Computed values

Formula; Space group; Case; Method; Remark; Result
gaseous OsBr2; -; name: osmium dibromide; binary-encounter-Bethe (BEB) theory on G0W0 levels//ωB97X-D3(BJ); not checked against measurements; "electron-impact ionization rate constant (Maxwellian EEDF, Te = 2 eV) 5.4e-16 m³/s; electron-impact ionization rate constant (Maxwellian EEDF, Te = 3 eV) 4.2e-15 m³/s; electron-impact ionization rate constant (Maxwellian EEDF, Te = 5 eV) 2.5e-14 m³/s; electron-impact ionization rate constant (Maxwellian EEDF, Te = 10 eV) 1.2e-13 m³/s"
hydroxylated α-quartz SiO2(10-10) with 7.6 vicinal silanols nm⁻²; -; "etch step (*O)SiF3 + HF(g) + NH3(g) → *OH + NH3(g) + SiF4(g) (HF breaking the last Si-O back bond, with NH3 as the proton's relay; once the site has reacted with 2 HF), 1.31 nm² cell"; r2SCAN+rVV10; -; outward surface dipole change per cell from before to after the step, with any gas-phase product removed 0.31 e Å
clean h-La2O3(0001) surface; -; C atom (bonded to H and 2 O, and to O of the surface) of intact adsorbed HCOOH, coverage 0.83 per nm²; r2SCAN ΔSCF on r2SCAN+rVV10 geometries; "its lab check passed, but had no case like this; at best metastable, as a reacted form is lower; a bond of the surface opens; a little less sure, as it converged slowly"; EB(C 1s) (adsorbate-free surface E_vac = 0, calibrated to one experimental line) 293.15 eV
amorphous indium gallium zinc oxide with an atomic ratio of In:Ga:Zn = 1:3:6; -; "Ga atom (bonded to 4 O; 3.44 Å from the defect) at an O vacancy (charge 0; the missing O was bonded to 1 Ga and 3 Zn; nearest metals Ga at 1.6 Å, Zn at 1.6 Å, Zn at 2.1 Å, Zn at 2.4 Å and Ga at 3.4 Å)"; DFT (r2SCAN); "such values missed their lab check; a learned potential made the glass"; "⁷¹Ga quadrupole coupling constant (C_Q) 8.8 MHz; quadrupolar asymmetry parameter ηQ 0.56"
N2(ad) on a Mo(110) slab preloaded with 2.3 C5H4Et groups per nm²; -; 1.75 nm² cell; rev-vdW-DF2; this method missed its lab check on clean surfaces; binding energy to the surface (negative if bound) -1.37 eV
amorphous InZnO_x (In/Zn = 2/1); -; "O atom (bonded to 2 In and 2 Zn; 3.50 Å from the defect) at an O vacancy (charge 0; the missing O was bonded to 1 In and 3 Zn; nearest metals Zn at 1.9 Å, In at 2.2 Å, Zn at 2.3 Å, Zn at 2.3 Å and In at 3.3 Å)"; DFT (r2SCAN); "not checked against measurements; a learned potential made the glass; includes a lasting rearrangement of the glass; with the core hole its sign may differ"; "initial-state O 1s binding energy relative to the average for oxygen in the defect-free film -0.27 eV; O 1s binding energy shift without final-state effects, relative to the same atom in the absence of the defect -0.11 eV"
AlN; -; Ca_Al–Ga_Al complex, charge 0, spin 1/2, about C1 symmetry, nucleus: Al with 4 N at 1.86 to 1.90 Å, 1.9 Å from the atom with the most spin; hybrid DFT (HSE06); the isotropic part lacks core polarization; "smallest-magnitude principal component of A(²⁷Al) -25.8 MHz; intermediate-magnitude principal value of the ²⁷Al hyperfine tensor -27.9 MHz; principal ²⁷Al hyperfine coupling of largest magnitude -28.8 MHz"
intermediate minimum on the potential energy surface for the gas-phase ligand exchange NbHF4 + BH3 → NbH2F3 + BH2F; -; singlet, with both the old and the new bonds; ωB97X-D3(BJ); -; "distance between the B and F atoms that become bonded in the reaction 1.49 Å; B-F MBO (bond formed on reaction) 0.70"
amorphous As2Se3; -; one triplet O2 molecule; r2SCAN+rVV10; "not checked against measurements; a learned potential made the glass; the search can miss sites where the gas takes an electron or reacts; in some cells a lower path may be missing, or the top is approximate, as no saddle converged, or what the saddle joins is unconfirmed, or the barrier is only a lower bound for its path, or one of the path's saddles is unconfirmed, so the barrier may be too low"; "median of ETS − E_gas for permeation over 5 cells (TS: highest point of the easiest path through the glass, gas: free-gas reference state) 0.67 eV; median ZPE-corrected permeation barrier over 5 cells, from the free gas to the highest point of the easiest path through the amorphous network 0.69 eV; activation energy for diffusion, from the most stable site to the top of the easiest path through the glass (median of 5 cells) 0.85 eV; diffusion activation barrier ED with zero-point vibrational energy (deepest well to the highest point on the easiest path through the amorphous matrix, median for 5 cells) 0.85 eV"
bare NiAl (110) substrate; -; W atom (bonded to 6 Cl, and to 2 Ni and 2 Al of the surface) of intact adsorbed WCl6, coverage 1.08 per nm²; r2SCAN+rVV10; "partly dissociated, with a bond stretched by over 18%; may be in another magnetic state; at best metastable, as a reacted form is lower"; "smallest bonded W–Cl distance 2.33 Å; max. W-Cl bond distance 2.73 Å; distance from W to the nearest surface Ni atom 2.46 Å; d_max(W–Ni) to the surface 3.07 Å; distance from W to the nearest surface Al atom 3.04 Å; d_max(W–Al) to the surface 3.05 Å"
NbSi2; P6222; Zr on Nb's site; RPBE on r2SCAN geometries; not checked against measurements; dissolution energy of Zr with elemental bulk Zr and Nb as reference states 0.12 eV
pristine p(2×2)-reconstructed Ge(100) with buckled dimers; -; "Si atom (bonded to 3 H and N; one of 3 alike) of intact adsorbed trisilylamine, coverage 0.78 per nm²"; PBEsol ΔSCF on r2SCAN+rVV10 geometries; "not checked against measurements; at best metastable, as a reacted form is lower"; Si 2p3/2 binding energy shift relative to Si bonded to 3 H and N in gas-phase SiH3(NSi2H6) -0.84 eV
gaseous SiHCl2Br; -; name: bromodichlorosilane; G0W0@ωB97X-D3(BJ)//ωB97X-D3(BJ); -; "binding energy of occupied level 1 counted down from the HOMO, degenerate levels counted once 11.4 eV; binding energy of occupied level 2 counted down from the HOMO, degenerate levels counted once 12.3 eV; binding energy of occupied level 3 counted down from the HOMO, degenerate levels counted once 12.8 eV; binding energy of occupied level 4 counted down from the HOMO, degenerate levels counted once 14.4 eV; binding energy of occupied level 5 counted down from the HOMO, degenerate levels counted once 14.8 eV; binding energy of occupied level 6 counted down from the HOMO, degenerate levels counted once 14.9 eV"
InAlP2; P-4m2, no. 115; point defect Mo_In; DD-RSH-CAM; -; "maximum stable charge state 1 e; lower limit of the stable charge states -1 e"
complex of Ru_Mo and a nearby H adatom in unsupported monolayer 2H-MoS2; -; -; hybrid DFT (HSE06); "a hybrid suits the metal reservoir poorly; not checked against measurements"; formation energy when neutral (from hcp Ru, H2 gas and bcc Mo) 3.06 eV
CH2CCH2* → CH2CCH* + H* step on a η2-CuAl(001) slab with Al/Cu termination, Miller indices referred to axes b < c < a; -; -; RPBE//rev-vdW-DF2; -; "ETS − EIS, with the adsorbed reactant as initial state 1.78 eV; transition-state energy relative to the gas-phase reactant 0.17 eV"
Nb4 cluster adsorbed on clean alpha-Al2O3(0001); -; lowest form found, unreacted with the surface; HSE06+D3(BJ)//r2SCAN+rVV10; "the same calculation in r2SCAN+rVV10 missed its lab check; the flat form isn't level"; "binding energy per atom relative to isolated adatoms (positive = bound) 1.48 eV; cluster binding energy per atom with respect to atoms in vacuum (> 0 if bound) 4.69 eV; E_frag (2 + 2 atoms, fragments adsorbed) 3.26 eV"
ZnEt2 adsorbed on zinc-blende ZnS(110), with one H2S for each top Zn, a third of them split into SH and H; -; coverage 0.82 per nm², intact; RPBE-D3//r2SCAN+rVV10; not checked against measurements; ΔE_ads (negative means binding) -0.68 eV
ZrB2; P6/mmm, no. 191; Be impurity, rich limits set by the pure elements or spontaneous vacancies, ignoring other compounds; optB86b-vdW on r2SCAN geometries; "not checked against measurements; may not be converged with the cell's size; this route is in doubt"; "equilibrium activation energy for diffusion by the interstitial mechanism, relative to its most stable site (Zr-rich limit) 7.71 eV; equilibrium activation energy for diffusion by the interstitial mechanism, relative to its most stable site (B-rich limit) 6.13 eV"
splitting of surface-bound CH2CHCC into surface-bound CHCHCC and one hydrogen adatom on the silicon/titanium-terminated (131) face of C54 TiSi2 (a-axis shortest, c-axis longest); -; -; harmonic transition-state theory on RPBE//rev-vdW-DF2; -; "log10 kf(200 °C) in s⁻¹ 6.2; log10 kf(300 °C) in s⁻¹ 7.3; log10 kf(400 °C) in s⁻¹ 8.0; log10 kb (s⁻¹ per site, unit coverages) at 300 °C 9.4"
single interstitial Pt atom in a-Si2N2O; -; charge 0, mean over cells' lowest sites; HSE06 on r2SCAN geometries; "not checked against measurements; a learned potential made the glass; the guest binds to a flaw of the glass in some cells"; dissolution energy with respect to a free Pt atom -3.55 eV
MgZnO2 (space group 26, Pmc2₁) with an Ge concentration of 6.6×10²⁰ cm⁻³ on Mg sites (3.12% of them); -; ordered alloy, periodic array of neutral dopants, at the undoped r2SCAN lattice, no spin-orbit coupling; LAK on r2SCAN geometries; not checked against measurements; impurity potential seen by electrons 0.78 eV from EC at a crystal momentum transfer of 0.56 Å⁻¹ (rms matrix element × V_cell) 220 eV Å³
single Zr adatom on the Os(0001) surface; -; -; transition-state theory on r2SCAN+rVV10; this method missed its lab check on barriers; "site-to-site jump frequency per path along the easiest direction at 25 °C 130000 s⁻¹; site-to-site jump frequency per path along the easiest direction at 100 °C 3.9e+06 s⁻¹; site-to-site jump frequency per path along the easiest direction at 250 °C 1.8e+08 s⁻¹; site-to-site jump frequency per path along the easiest direction at 400 °C 1.5e+09 s⁻¹"
CF2C(O)CC(CF3)O* → CF3C(O)CC(CF)O* + F* on Al/Cu-terminated θ-CuAl2(101); -; -; rev-vdW-DF2; the surface itself rearranges; "C-F bond length in the transition state (breaking bond) 1.69 Å; absolute value of the transition-state imaginary frequency, frozen slab 186 cm-1; net atomic Bader charges summed over the adsorbate in the transition state -2.59 e; change in forward activation energy on including zero-point energy -0.06 eV"